Simulation summary

r2SCAN+D3(BJ) gives Ta2Sn3Se10 (P-1) a density of states within about 0.4 eV of the Fermi level of 0.228 states/eV per atom.